First-principles data

[DFT (PBEsol)] zirconium vanadium carbide (Zr3VC4) (Cmmm): volume per atom = 11.7 Å3/atom
[AM05] V2Ru2CoPt3 intermetallic (Fmmm): density of states within about 0.4 eV of the Fermi energy = 0.972 states/eV per atom
[r2SCAN+D3(BJ)] boron monoselenide (R-3m), +1.6% biaxial strain parallel to (0001), zero out-of-plane strain: energy relative to the unstrained structure = 7.296 meV per atom, average of the two in-plane principal stresses (tension taken as positive) = 4.376 GPa
[DFT (PBEsol)] MgPb2S2Se (I4/mmm), 8 GPa: relative change in volume ΔV/V0 = -10.37 %
[HSE06 hybrid DFT] Ti3Ir2NiInAl2 (Amm2): density of states within about 0.2 eV of the Fermi energy = 0.105 states/eV per atom
[PET-OMat-S (machine-learned potential)] delafossite PtCoO2, +3% biaxial strain parallel to (10-10), zero out-of-plane strain: min. optical phonon freq. at Γ (imag. as negative) = 150.2 cm⁻¹
[MACE-MPA-0 (machine-learned potential)] CuZn2GaTe4 (I-42m) (remark: without LO-TO splitting): maximum zone-center phonon frequency (no LO-TO splitting) = 185 cm⁻¹
[r2SCAN meta-GGA] Hf2ZrCN2 (P3m1), -1.5% uniaxial strain along [11-20]: mean strain normal to the load axis = 0.341 %
[PET-OMAD-S (machine-learned potential)] copper aluminum gallium sulfide (Cu3AlGa2S6) (C2/m): vt (polycrystal) = 2.269 km s⁻¹, θD from the mean sound velocity = 287.1 K
[WC] TiAs (P-6m2), -3% biaxial strain in the (0001) plane, other dimensions held: density of states within about 0.2 eV of the Fermi energy = 0.770 states/eV per atom, mean carrier speed at the Fermi energy = 2.623 10⁵ m/s, spin polarization P close to the Fermi level = -20.37 %, largest on-site spin moment = 0.450 Bohr magnetons
[r2SCAN meta-GGA] ordered Cs0.5Rb0.25K0.25F (P2/m) (remark: doubtful): directionally averaged hole effective mass (harmonic mean) = 2.579 mₑ
[GLLB-SC] silver tetrathiotungstate (I-42m), uniaxial strain ∥ [100]: +1%: theoretical energy band gap = 2.01 eV
[vdW-DF-cx] TaGeP (P4/nmm): density of states within about 0.2 eV of the Fermi energy = 0.237 states/eV per atom
[r2SCAN meta-GGA] B20 RuGe, uniaxial [111] strain of +2%, laterally clamped: min. optical phonon freq. at Γ (imag. as negative) = 116.5 cm⁻¹
[DFT-LDA] cadmium lead selenide (CdPb3Se4) (Pm-3m) (remark: doubtful: it includes the strain energy of another functional's geometry): mixing enthalpy with respect to Fm-3m PbSe and Fm-3m CdSe = 41.58 meV per atom
[SevenNet-l3i5+D3(BJ) (machine-learned potential)] NaGaSbH (P3m1) (remark: without LO-TO splitting): maximum zone-center phonon frequency (no LO-TO splitting) = 1336 cm⁻¹